Calculated properties

* orthorhombic O2Si (100) (space group Pna21), 12.7-Å-thick slab: r²SCAN E_vac − E_CBM 4.25 eV; vs experimental value: O2Si (amorphous): electron affinity 0.9 eV (298 K)
* tetragonal yttrium scandium aluminum nitride (YScAl2N4) (space group I-4m2): MACE-MPA-0+D3(BJ) (machine-learned potential) (remark: doubtful: the cell and its end members may not have kept one structure) formation energy referenced to the I4/mmm phases of YSc3N4 and YAl3N4 4.350 meV atom⁻¹
* L10 InMg (110), 18.3-Å-thick slab: WC average DOS within approximately ±0.2 eV of the Fermi level 0.424 states/eV per atom
* hexagonal tantalum molybdenum nitride (TaMo3N4) (space group P-6m2), Bi at the Ta position, 1 out of 4: PET-MAD-S 1.6 (machine-learned potential) substitutional energy 7.21 eV
* CaH2 (space group Fm-3m), (110) surface, 17.1 Å film: HSE theoretical bandgap energy 1.44 eV
* Zn2SSe (space group Cm): GGA-PBEsol S–neighbour distance averaged over the 4 closest atoms 2.331 angstrom
* orthorhombic nickel germanide (Ni2Ge) (space group Pnma), (010) facet, 3.8-Å-thick slab: r²SCAN vacuum work function 4.75 eV
* orthorhombic iron antimonide (FeSb2) (space group Pnnm), (001) facet, 6.2-Å-thick slab: GGA-PBE (remark: doubtful) average DOS within approximately ±0.2 eV of the Fermi level 0.902 states/eV per atom
* tetragonal cesium manganese phosphide (CsMn2P2) (space group I4/mmm), Cu at the Mn position, dopant: Cu, 10%: GGA-PBEsol average DOS within approximately ±0.4 eV of the Fermi level 0.698 states/eV per atom, spin polarisation in the vicinity of the Fermi level -53.73 %, cell spin magnetic moment 14.46 Bohr magnetons, largest local spin magnetic moment μ_spin 2.256 Bohr magnetons
* monoclinic GeNbSi3W (space group Pm): r²SCAN+SOC average DOS within approximately ±0.4 eV of the Fermi level 0.247 states/eV per atom
* monoclinic ordered W0.5Mo0.5O3 (space group Pm), neutral vacancy on the O sublattice (site 1 of 6), cell size N_atoms = 32: r²SCAN+rVV10 (remark: doubtful) theoretical maximum bandgap in the neighbourhood of the Fermi energy 1.105 eV
* hexagonal intermetallic Cu3Sn (space group P63/mmc): r²SCAN+SOC (remark: doubtful: it includes the strain energy of another functional's geometry) heat of formation 0.03 eV/atom; vs experimental value: Cu3Sn (orthorhombic Cu3Ti type, Pmmn): formation enthalpy -32.8 kJ/mol
* orthorhombic intermetallic PdPt2Ni (110) (space group Pmmm), 6.7-Å-thick slab: MACE-MPA-0 (machine-learned potential) surface energy γ 1.51 J/m^2
* monoclinic HfN2OSi (space group Cc): MACE-MPA-0 (machine-learned potential) bulk elastic modulus 122 GPa
* SnGe2SeTe2 (space group P3m1), (11-20) surface, 4.2 Å film: rSCAN E_vac − E_CBM 3.96 eV
* trigonal GeSbScSe5Sn (space group P3m1): rVV10 density ρ 5.296 g/cm³, average nearest-neighbor distance 2.818 angstrom, unit-cell parameter a 4.074 angstrom, unit-cell parameter c 16.43 angstrom, Ge–neighbour distance averaged over the 6 closest atoms 2.887 angstrom, Sn–neighbour distance averaged over the 6 closest atoms 3.014 angstrom
* Ga3In3S3Se2Te, sheet: HSE theoretical bandgap energy 2.91 eV
* MgHgF4 (space group Cmmm), neutral Li interstitial, under -0.8% of biaxial strain in the (100) plane ({110} on the underlying tetragonal axes), 24-atom cell, from the pure elements: PBE+D3(BJ) (remark: doubtful: it includes the strain energy of another functional's geometry) energy of formation -2.98 eV
* trigonal magnesium cadmium zinc oxide (Mg2CdZn3O6) (space group P31m): r²SCAN+D3(BJ)-ATM me* 0.25 m_e
* monoclinic AsGa6P3Sb2 (space group C2): r²SCAN bulk elastic modulus 71 GPa
* tetragonal HLiO (space group P4/nmm), sheet, N = 4 layers: PBEsol+D3(BJ) energy of cleavage 0.58 J/m^2
* ferroelectric LiNbO3 (space group R3c): HSE06@PBE theoretical bandgap energy 5.46 eV; vs experimental value: optical gap 3.8 eV (optical absorption)
* tetragonal ordered Ta0.5Nb0.5Ga3 (space group P4/mmm): GGA-PBEsol average DOS within approximately ±0.4 eV of the Fermi level 0.221 states/eV per atom
* trigonal As5SbSr3Zn6 (space group P31m): PW91 cell volume per atom 23.9 Å³/atom
* cubic intermetallic TiCoBi (110) (space group F-43m), 8.4-Å-thick slab: SevenNet-l3i5 (machine-learned potential) surface energy γ 1.23 J/m^2
* hexagonal NbS2Se2W (space group P-6m2), neutral vacancy on the S sublattice, 24-atom supercell, referenced to the pure elements: MACE-MPA-0 (machine-learned potential) (remark: doubtful: it includes the strain energy of another functional's geometry) energy of formation 3.02 eV
* rhombohedral Ag2BrCl3Li2 (space group R3m): GGA-PBEsol lowest optical phonon frequency at Γ (imaginary shown as negative) 35.52 cm^-1
* L11 CuNi (11-20), 6.2-Å-thick slab: LDA vacuum work function 4.85 eV
* CsKTl2O2 (space group P-1): MACE-MPA-0 (machine-learned potential) heat of formation -1.03 eV/atom
* trigonal ordered Ga0.5Al0.5N (space group P3m1), neutral vacancy on the Al sublattice (site 2 of 3), cell size N_atoms = 48: GGA-PBE (remark: doubtful: the moment doesn't fit the electron count, so bands are partly filled on this k-mesh) cell spin magnetic moment 2.035 Bohr magnetons, largest local spin magnetic moment μ_spin 0.428 Bohr magnetons
* marcasite-type FeSe2 (space group Pnnm), (100) surface, 7.1 Å film: r²SCAN (remark: doubtful) surface energy γ 1.74 J/m^2
* bcc Fe (111) (space group Im-3m), 4.0-Å-thick slab: PBE+rVV10L average DOS within approximately ±0.2 eV of the Fermi level 1.097 states/eV per atom, spin polarisation in the vicinity of the Fermi level -17.10 %, largest local spin magnetic moment μ_spin 2.843 Bohr magnetons